Calculated properties

* O16RbSc3Ta2Te2 (P2/c): r2SCAN meta-GGA density 5.94 g cm⁻³, formation energy with respect to competing phases 87 meV/atom, E_coh 5.88 eV atom⁻¹
* Ag5BiCs12CuSe4Te20V5 (F222): HSE06 hybrid DFT calculated minimum direct energy gap 0.77 eV, calculated band gap with SOC 0.73 eV
* As4BeGe2Zn (P-42c), (102) slab: r2SCAN meta-GGA surface energy γ 0.84 J m⁻²
* Li4MgIn2SiTe4Se4 (P-42m): r2SCAN+rVV10 rigidity modulus 14 GPa, Young's modulus 37 GPa
* ordered In3AsSe2.5S0.5 (Cm): r2SCAN+rVV10 density 5.34 g cm⁻³, formation energy with respect to competing phases 9 meV/atom, E_coh 3.34 eV atom⁻¹
* Ge2Mn4Na (P4/nmm): r2SCAN meta-GGA magnetic moment 0.00 μ_B/atom
* Al4Ge6La7 (Cmmm): r2SCAN meta-GGA density 5.83 g cm⁻³, formation energy with respect to competing phases 26 meV/atom, E_coh 4.66 eV atom⁻¹, total density of states (TDOS) at EF 0.33 per eV per atom
* N2Ni6SnZn (P4/mmm): r2SCAN meta-GGA magnetic moment 0.00 μ_B/atom